DFT results

Q: What does PBEsol give for MnNbO4 (Cmmm, No. 65) (at 4 gigapascals)?
A: The atomic volume is 10.5 Å^3/atom.

Task: estimate the PBE result for VBi6P4 (P63mc, No. 186).
Answer: atomic volume 30.1 Å^3/atom

Q: What does SevenNet-l3i5 (machine-learned potential) give for CoAgCu2Al6 (P3m1, No. 156) (+1.6% [0001] uniaxial strain)?
A: The atomic volume is 15.5 Å^3/atom.

Q: What does GFN1-xTB (tight binding) give for MoWS2Se2 (P-6m2) (+1.5% biaxial strain in the (0001) plane)?
A: The atomic volume is 18.7 Å^3/atom.